First-principles data

Calculations on I* on Rh(111) at an acac* precoverage of 1.9 nm⁻² (1.57 nm² cell, acac: acetylacetonate) with rev-vdW-DF2 yield a shortest I–Rh bond length between adsorbate and surface of 2.67 Å.